First-principles data

GeSSe, 2D sheet, -2.4% uniaxial strain in its plane, at right angles to a shortest lattice vector by GGA-PBE → energy relative to the unstrained cell 3.645 meV/atom, uniaxial stress, positive in tension -1.438 N/m
Sn4S3Se2Te3 (space group Pm, #6), -1.2% uniaxial strain along [010] by vdW-DF2 (remark: doubtful: it includes the strain energy of another functional's geometry) → energy relative to the unstrained cell 9.155 meV/atom